r2SCAN+rVV10 gives SnPbO$_2$ (tin lead oxide) (Pmn2$_1$, #31) ((2,2) superlattice) a volume of 18.8 Å³/atom. TM gives RuC$_2$ (ruthenium carbide) (Pmmn, #59) (remark: doubtful: it relaxed to a cell whose proportions differ from the given one's by over 8%) a volume of 8.9 Å³/atom.